Computed values

| Formula | Space group | Case | Functional | Result |
|---|---|---|---|---|
| Cr₃Ca₂O₈ | C2/m | neutral vacancy on the O sublattice (site 2 of 3), 26 atoms per supercell | r²SCAN | largest shift of a host atom 0.370 Å |
| NiFeTi₄(100) surface | Cmmm | 8.4 Å thick layer | HSE | density of states within about 0.2 eV of the Fermi level 0.525 states/eV per atom |